Simulation summary

We ran transition-state theory on HSE06-D3(BJ)//r2SCAN+rVV10 on the reaction BCl3(g) + H* → BCl2* + HCl(g) (exchange with a surface group; the two bonds swap partners) at a surface Si atom at a step's edge on hydrogen-passivated silicon (001) 2×1 surface having SB steps without rebonded edge atoms (4.73 nm² cell) (remark: not checked against measurements) and found that its log10 r (r in s⁻¹ per free site), from the gas phase at 1 Torr and 400 °C is -10.0, its log10 r (r in s⁻¹ per free site), from the gas phase at 1 Torr and 600 °C is -7.2, its log10 r (r in s⁻¹ per free site), from the gas phase at 1 Torr and 800 °C is -5.4, its log10 r (r in s⁻¹ per free site), from the gas phase at 1 Torr and 1000 °C is -4.1, its log₁₀ of the first-order rate constant for reaction from the adsorbed state, in s⁻¹, at 400 °C is -2.2 and its log₁₀ of the first-order rate constant for reaction from the adsorbed state, in s⁻¹, at 600 °C is 1.1.
When the etch step (*O)2Si(OH)2 + H3PO4(g) → (*O)Si(OH)2(OPO(OH)2) + *OH (H3PO4 breaking the Si-O back bond; once the site has reacted with 1 H2O) on hydroxylated low-cristobalite SiO₂(101) with 4.9 non-geminal silanols per nm² (1.63 nm² cell) is calculated with transition-state theory on r2SCAN+rVV10 (remark: this method missed its lab check on barriers; a higher saddle may lie on the way; the saddle may be that of another motion), the log10 r (r in s⁻¹ per free site) from the gas phase at 1 Torr, 600 °C is -0.1, the log10 of the first-order rate constant in s⁻¹ for reaction of the adsorbed reactant at 25 °C is -9.5, the log10 of the first-order rate constant in s⁻¹ for reaction of the adsorbed reactant at 250 °C is -0.3 and the log10 of the first-order rate constant in s⁻¹ for reaction of the adsorbed reactant at 600 °C is 4.5.
We ran transition-state theory on RPBE//r2SCAN+rVV10 on the reaction GeH4(g) → GeH3* + H* (dissociative adsorption) at the two atoms of one dimer (bare Si and bare Si) on clean (2×1)-reconstructed Si₀.₅Ge₀.₅(001) (2.46 nm² cell) (remark: r2SCAN+rVV10 missed its lab check on barriers; one random arrangement of the alloy) and found that its log10 r (r in s⁻¹ per free site), from the gas phase at 1 Torr and 400 °C is -0.7, its log10 r (r in s⁻¹ per free site), from the gas phase at 1 Torr and 600 °C is 0.2, its log10 r (r in s⁻¹ per free site), from the gas phase at 1 Torr and 800 °C is 0.8 and its log10 r (r in s⁻¹ per free site), from the gas phase at 1 Torr and 1000 °C is 1.2.
We ran transition-state theory on RPBE//r2SCAN+rVV10 on the etch step (*N)2(*NH)SiF + HF(g) → (*N)2SiF2···*NH2 (HF adding across the Si-N back bond (to *NH); biaxially strained by -4%) on β-Si3N4(0001) with 6.0 NH2 and 6.0 NH per nm² (1.38 nm² cell) (remark: r2SCAN+rVV10 missed its lab check on barriers; a lower path may exist) and found that its log₁₀ of the barrier-crossing rate (s⁻¹ per free site) from the gas phase at 25 °C and 1 Torr is -23.1, its log₁₀ of the barrier-crossing rate (s⁻¹ per free site) from the gas phase at 250 °C and 1 Torr is -12.2, its log₁₀ of the barrier-crossing rate (s⁻¹ per free site) from the gas phase at 600 °C and 1 Torr is -6.4, its base-10 logarithm of the first-order rate constant in s⁻¹ for reaction of the adsorbed reactant at 25 °C is -16.4 and its base-10 logarithm of the first-order rate constant in s⁻¹ for reaction of the adsorbed reactant at 250 °C is -4.3.
We ran transition-state theory on rev-vdW-DF2//r2SCAN+rVV10 on the reaction SiHCl3(g) → SiHCl2* + Cl* (dissociative adsorption) at the two atoms of one dimer (bare Si and bare Si) on otherwise hydrogen-terminated silicon (001)-(2×1) with one carbon atom just below the adsorption site (2.36 nm² cell) (remark: r2SCAN+rVV10 missed its lab check on barriers) and found that its log10 r (r in s⁻¹ per free site), from the gas phase at 1 Torr and 400 °C is 2.3, its log10 r (r in s⁻¹ per free site), from the gas phase at 1 Torr and 600 °C is 2.1, its log10 r (r in s⁻¹ per free site), from the gas phase at 1 Torr and 800 °C is 2.0, its log10 r (r in s⁻¹ per free site), from the gas phase at 1 Torr and 1000 °C is 2.0, its log₁₀ of the first-order rate constant for reaction from the adsorbed state, in s⁻¹, at 400 °C is 10.5 and its log₁₀ of the first-order rate constant for reaction from the adsorbed state, in s⁻¹, at 600 °C is 10.8.
We ran transition-state theory on HSE06-D3(BJ)//r2SCAN+rVV10 on the etch step (*Ge)2(*GeCl)GeCl + H2O(g) → (*Ge)2GeCl(OH) + *GeHCl (H2O breaking the Ge-Ge dimer bond) on Cl-terminated Ge(100)-(2×1) (one Cl per dimer atom) (1.28 nm² cell) (remark: r2SCAN+rVV10 missed its lab check on barriers) and found that its log₁₀ of the barrier-crossing rate (s⁻¹ per free site) from the gas phase at 25 °C and 1 Torr is -14.6, its log₁₀ of the barrier-crossing rate (s⁻¹ per free site) from the gas phase at 250 °C and 1 Torr is -7.6, its log₁₀ of the barrier-crossing rate (s⁻¹ per free site) from the gas phase at 600 °C and 1 Torr is -3.7, its base-10 logarithm of the first-order rate constant in s⁻¹ for reaction of the adsorbed reactant at 25 °C is -8.8, its base-10 logarithm of the first-order rate constant in s⁻¹ for reaction of the adsorbed reactant at 250 °C is 0.0 and its base-10 logarithm of the first-order rate constant in s⁻¹ for reaction of the adsorbed reactant at 600 °C is 4.6.
We ran transition-state theory on RPBE//r2SCAN+rVV10 on the etch step *Hf + *OH + HI(g) → *Hf-I + H2O(g) (HI turning OH into H2O) on hydroxylated monoclinic HfO2(001), with 7.6 bridging OH per nm² (1.06 nm² cell) (remark: not checked against measurements; a barrierless path may exist; the products lie above the transition state) and found that its log10 r (r in s⁻¹ per free site) from the gas phase at 1 Torr, 250 °C is 0.0 and its log10 r (r in s⁻¹ per free site) from the gas phase at 1 Torr, 600 °C is 1.0.
We ran transition-state theory on r2SCAN+rVV10 on the ligand transfer F* + SiCl4 → Cl* + SiFCl3, which hands Cl to a top Al atom (originally bonded to 2 O and 2 F) on fluorinated (0001)-oriented alpha-phase Al₂O₃, fluorine areal density 10.2×10¹⁴ cm⁻² (1.37 nm² cell) (remark: this method missed its lab check on barriers; the starting site has a lower form) and found that its log10 r (r in s⁻¹ per free site) from the gas phase at 1 Torr, 150 °C is -1.1, its log10 r (r in s⁻¹ per free site) from the gas phase at 1 Torr, 250 °C is -0.7, its log10 r (r in s⁻¹ per free site) from the gas phase at 1 Torr, 350 °C is -0.4, its log10 of the first-order rate constant in s⁻¹ for reaction of the adsorbed reactant at 150 °C is 6.1, its log10 of the first-order rate constant in s⁻¹ for reaction of the adsorbed reactant at 250 °C is 7.2 and its log10 of the first-order rate constant in s⁻¹ for reaction of the adsorbed reactant at 350 °C is 7.9.